formula & space group & system & theory & remark & result \\
\hline
ZrN/Al$_{0.75}$Sc$_{0.25}$N/ZrN stack in short circuit ((0001)-oriented wurtzite film, N-terminated (111) electrodes) & - & 8 cation planes thick, ordered alloy with zigzag chains of the rarer cation, rock-salt ZrN strained to fit the film, single domain, at the interface that the polarization points toward & r2SCAN+rVV10 & not checked against measurements; an electrode reconstructed; an interface reacted & Al(film)–Zr(electrode) contacts per unit interface area 25.1 per nm²; smallest interatomic separation between film-side Al and electrode-side Zr 3.48 Å; average contact length d$_{avg}$ from aluminum in the film to zirconium in the electrode 3.50 Å; Sc(film)–Zr(electrode) contacts per unit interface area 8.4 per nm²; smallest interatomic separation between film-side Sc and electrode-side Zr 3.59 Å; average contact length d$_{avg}$ from scandium in the film to zirconium in the electrode 3.60 Å \\
fluorinated wurtzite ZnO(10-10), with 11.9 F per nm² & - & band of the antisymmetric Zn-F stretch of F bonded to two Zn (mixed with the skeletal bend at Zn bonded to two F and two O; skeletal bend at Zn bonded to four F and O; the higher in wavenumber of 2 such; 8 modes per cell), 1.3 nm² cell & rev-vdW-DF2 & such values missed their lab check in r2SCAN+rVV10 & harmonic freq. (intensity-weighted avg.) 397 cm^-1 \\
wurtzite GaN & - & Na dopant on a Ga site, spin magnetic moments of 3 and 2 μB in charge states +1 and 0, respectively & HISS & the spin is unsure; such barriers missed their lab check, and real ones can be far lower & electron capture barrier from Marcus theory (initial charge state +1) 2.31 eV; nonradiative hole capture barrier in the Marcus approximation, charge state 0 before capture 0.00 eV \\
Ge-Ge bond cleavage in GeH(GeH$_{3}$)(OH)-GeH$_{3}$ (a cluster model of germanium) by HF$_{2}$⁻ in aqueous solution & - & direct reaction in 1 M etchant without forming an adduct, 3 extra explicit solvent waters & PBE0-D3(BJ)/SMD//B3LYP-D4 & this method missed its lab check & ΔG$_{RC}$ relative to isolated reactants (T = 25 °C) 21.7 kJ mol⁻¹; relative Gibbs free energy of TS1 (Ge-F bond making, Ge-Ge bond breaking, 25 °C, separated reactants = 0) 120.0 kJ mol⁻¹; free energy at 25 °C of the bond-cleaved intermediate with a new group on the centre, relative to the isolated reactants 116.3 kJ mol⁻¹; Gibbs free energy change from the isolated reactants to the second transition state (involving 2 H transfers) at 25 °C 124.6 kJ mol⁻¹; ΔG of the product complex vs. separated reactants (25 °C) 21.1 kJ mol⁻¹ \\
(2×2)-O/Ru(0001) (0.25 ML, hcp hollow) & - & surface Ru atom (bonded to 9 Ru, and to S of the adsorbate; 1.2 Å below the adsorbate-free surface's top heavy atom) beside intact adsorbed HexSH, at a coverage of 0.99/nm² & r2SCAN ΔSCF on r2SCAN+rVV10 geometries & its lab check passed, but had no case like this & Ru 3d5/2 binding energy (referenced to the Fermi level, calibrated to one measured line) 279.66 eV; ΔBE(Ru 3d5/2) vs. the substrate peak -0.34 eV; Ru 3d5/2 initial-state shift vs. the substrate line -0.35 eV; Ru 3d5/2 core-level shift from the substrate line (final-state part only) 0.01 eV \\
[Al(NMe2)3]2 adsorbed on α-cristobalite SiO2(101) with 4.9 single silanols per nm² & - & undissociated, 0.61 molecules/nm² & r2SCAN+rVV10 & - & closest H···N hydrogen-bonding contact, surface O-H as donor 1.62 Å; largest adsorption-induced change in Al-N bond length 0.058 Å; largest adsorption-induced change in C-N bond length 0.029 Å \\
N-doped Σ7 (321)[$\bar{1}$11] symmetric tilt grain boundary of bcc Mo & - & interstitial impurity, 2.69 impurity atoms per nm² & r2SCAN & - & smallest distance between an nitrogen atom and any molybdenum atom 2.06 Å; Bader charge of the N solute -1.56 e; grain boundary expansion relative to the clean boundary, measured along the boundary normal 0.13 Å \\
hydrogenated amorphous silicon nitride (SiN:H) with 20% H (modelled as Si44N62H26) & - & reaction Si-H + NH3 → Si-NH2 + H2 of one molecule with one Si-H bond, at one 1.48 Å bond picked as typical, with the attacked Si bonded to H at 1.48, N at 1.71, N at 1.75 and N at 1.75 Å, and the leaving H to 1 Si & rev-vdW-DF2 on r2SCAN+rVV10 geometries & barely checked against measurements; the glass is a bond-switching model; probably about 0.2 eV too low, to judge by coupled cluster on molecules; the highest of 2 saddles & transition-state energy relative to the gas-phase molecule and pristine glass 1.90 eV; barrier height from the molecule's lowest-energy configuration adjacent to the bond 1.90 eV \\
a-InGaZnO (In:Ga:Zn = 1:3:2) & - & O atom (bonded to 1 In and 2 Ga; 3.95 Å from the defect) at an O vacancy (charge 0; the missing O was bonded to 1 In, 1 Ga and 1 Zn; nearest metals Ga at 1.4 Å, Zn at 1.6 Å, In at 2.4 Å, Ga at 3.1 Å and In at 3.4 Å) & LAK on r2SCAN geometries & such values missed their lab check; a learned potential made the glass & ¹⁷O QCC (C_Q) 5.35 MHz \\
clean Co(0001) & - & ordered monolayer of the phosphonic acid C8H19O3P (R-PO(OH)2 → RPO3H* + ½ H2, R = octyl), grafting density 3.17 molecules/nm², 1 per simulation cell & rev-vdW-DF2 & not checked against measurements & reaction energy per molecule relative to the uncoated surface and gas-phase molecules (negative = favorable) -2.22 eV; monolayer formation energy per unit area from the uncoated surface and the gas (negative if favourable) -7.0 eV/nm²; surface work function prior to functionalisation 5.22 eV \\
unsupported 5-cation-layer HfO$_{2}$ (111) slab cleaved from the monoclinic P21/c phase & - & 2 H$_{2}$O adsorbed on each surface per 49 Å² cell & r2SCAN+rVV10 & not checked against measurements & deviation of the cation interplanar spacing d_1,2 from its bulk value (planes indexed from the surface, averaged over the two film surfaces) 0.4 %; deviation of the cation interplanar spacing d_2,3 from its bulk value (planes indexed from the surface, averaged over the two film surfaces) 0.2 % \\
gaseous SnMe2Br & - & name: bromodimethyltin & binary-encounter-Bethe (BEB) theory on Hartree-Fock orbitals with an ωB97M-V threshold & not checked against measurements & peak electron-impact total ionization cross section (TICS) 14.1 Å²; electron kinetic energy at the ionisation cross-section peak (E$_{peak}$) 62 eV \\
Al2 Cu1 & I4/mcm & freestanding 2.26 nm thick membrane with (110) surface orientation, made, 21 atomic planes thick, aluminum outermost on each side, initially 1.35 Å from the aluminum plane beneath, conduction along [001] at 300 K & RPBE on rescaled r2SCAN geometries & not checked against measurements & width-normalised ballistic conductance for a chemical potential shift of -0.2 eV 24.3 G₀/nm; width-normalised ballistic conductance for a chemical potential shift of -0.1 eV 24.8 G₀/nm; width-normalised ballistic conductance for a chemical potential shift of +0.1 eV 23.4 G₀/nm; width-normalised ballistic conductance for a chemical potential shift of +0.2 eV 23.8 G₀/nm \\
amorphous HfF$_{4}$ (a-HfF$_{4}$) & - & reaction HfBr4* → Hf vacancy + HfBr4(g) at a top Hf atom (originally bonded to 6 F), 1.39 nm² supercell & rev-vdW-DF2//r2SCAN+rVV10 & not checked against measurements; a state may be metastable; one site of one small amorphous model & E$_{des}$ of the etch product 1.30 eV \\
lanthanum-doped Al$_{0.67}$Sc$_{0.33}$N, hexagonal BN-like polymorph with planarity enforced, 8.33% cation-site doping & - & epitaxially strained to the (0001) plane of the wurtzite phase at +1% biaxial strain, single Al$_{28}$Sc$_{16}$La$_{4}$N$_{48}$ SQS & PBEsol & not checked against measurements & ΔE vs. wurtzite film 205.4 meV per formula unit \\
otherwise H-covered Si(001)-2×1 with unrebonded SB steps & - & reaction SiH2(g) → SiH2* (addition to dangling bonds; the Si atom bridges the two sites) at two neighbouring atoms of a step's edge (bare Si and bare Si), 4.73 nm² cell & rev-vdW-DF2//r2SCAN+rVV10 & r2SCAN+rVV10 missed its lab check on barriers; a barrierless path may exist; a spin crossing wasn't calculated; its electronic state is in doubt & energy barrier measured from the adsorbed state 0.02 eV \\